Simulation summary

Q: What does DFT-r2SCAN give for a randomly mixed alloy of Ba(MgxAg1−x)2Ge2 (x = 0.25) in I4/mmm?
A: The mean nearest neighbour distances (Mg–Ge) is 2.76 Å and the mean nearest neighbour distances (Ag–Ge) is 2.74 Å.

Task: estimate the DFT-r2SCAN result for a random alloy of Zr6Fe0.75Pt0.25Sb2 in P-62m.
Answer: mean nearest neighbour distances (Zr–Fe) 2.61 Å and mean nearest neighbour distances (Zr–Pt) 2.72 Å

Q: What does r²SCAN+rVV10 give for a randomly mixed alloy of GaSb1−xPx (x = 0.378) in F-43m?
A: The mean nearest neighbour distances (Ga–Sb) is 2.62 Å and the mean nearest neighbour distances (Ga–P) is 2.41 Å.

Task: estimate the DFT-r2SCAN result for a randomly mixed alloy of CoGa1−xZrx (x = 0.767) in Pm-3m.
Answer: mean nearest neighbour distances (Co–Ga) 2.69 Å and mean nearest neighbour distances (Co–Zr) 2.72 Å

Task: estimate the r²SCAN+rVV10 result for a randomly mixed alloy of SnxZr1−xSe2 (x = 0.242) in P-3m1.
Answer: mean nearest neighbour distances (Sn–Se) 2.71 Å and mean nearest neighbour distances (Zr–Se) 2.70 Å

Task: estimate the r²SCAN+rVV10 result for a randomly mixed alloy of MoxMn1−xTe2 (x = 0.95) in P63/mmc.
Answer: mean nearest neighbour distances (Mo–Te) 2.72 Å and mean nearest neighbour distances (Mn–Te) 2.66 Å

Task: estimate the DFT-r2SCAN result for a random alloy of Fe0.75Ni0.25Si in P213.
Answer: mean nearest neighbour distances (Fe–Fe) 2.72 Å, mean nearest neighbour distances (Fe–Ni) 2.72 Å, mean nearest neighbour distances (Fe–Si) 2.37 Å, mean nearest neighbour distances (Ni–Ni) 2.70 Å and mean nearest neighbour distances (Ni–Si) 2.39 Å

Task: estimate the r²SCAN+U result for a random alloy of Sr2V0.25Ir0.75O4 in I4/mmm.
Answer: mean nearest neighbour distances (V–O) 1.91 Å and mean nearest neighbour distances (Ir–O) 2.01 Å

Task: estimate the DFT-r2SCAN result for a randomly mixed alloy of Zr5Pt2.25Sb0.75 in P63/mcm.
Answer: mean nearest neighbour distances (Zr–Pt) 2.92 Å, mean nearest neighbour distances (Zr–Sb) 2.99 Å, mean nearest neighbour distances (Pt–Pt) 3.22 Å, mean nearest neighbour distances (Pt–Sb) 3.43 Å and mean nearest neighbour distances (Sb–Sb) 3.44 Å

Task: estimate the r²SCAN+rVV10 result for a randomly mixed alloy of Cu2CdSnTe1.5S2.5 in I-42m.
Answer: mean nearest neighbour distances (Cu–Te) 2.58 Å, mean nearest neighbour distances (Cu–S) 2.31 Å, mean nearest neighbour distances (Cd–Te) 2.80 Å, mean nearest neighbour distances (Cd–S) 2.56 Å, mean nearest neighbour distances (Sn–Te) 2.74 Å and mean nearest neighbour distances (Sn–S) 2.47 Å

Task: estimate the r²SCAN+rVV10 result for a random alloy of Cu2Cd0.6Zn0.4GeTe4 in I-42m.
Answer: mean nearest neighbour distances (Cd–Te) 2.82 Å and mean nearest neighbour distances (Zn–Te) 2.66 Å

Task: estimate the DFT-r2SCAN result for a random alloy of Mo3S3Se in R-3.
Answer: mean nearest neighbour distances (Mo–S) 2.44 Å and mean nearest neighbour distances (Mo–Se) 2.58 Å